Simulation summary

With r²SCAN+rVV10, we obtain for the etch step SF4(g) → 2 F (each on 1 In) + SF2 (on 1 P) (SF4 breaking its S-F bond) on clean InP(110) (1.47 nm² surface cell) (remark: the saddle may be that of another motion) a F-S separation at the saddle point (bond broken in the reaction) of 2.15 Å and a lower bound on the imaginary frequency of the transition state of 82 cm⁻¹.